First-principles data

According to PBEsol ΔSCF on r²SCAN geometries, the S–N complex (S(N)–N(i)) in wurtzite AlN (#186) (charge 0, atom: Al with 4 N at 1.86 to 2.31 Å and 1 S at 2.14 Å, 2.1 Å from the defect) (remark: such values missed their lab check, which had only other elements) has an Al 2p XPS chemical shift relative to the defect-free host of 0.14 eV.

According to r²SCAN ΔSCF, C incorporated on the Al sublattice in sapphire (Al2O3) (charge +1, atom: Al with 6 O at 1.79 to 2.26 Å, 3.1 Å from the defect) (remark: such values missed their lab check, which had only other elements) has an Al 2p XPS chemical shift relative to the defect-free host of 0.66 eV, an initial-state Al 2p binding-energy shift with respect to the pristine crystal of 0.65 eV and a screening contribution to the Al 2p binding-energy shift with respect to the pristine crystal of 0.01 eV.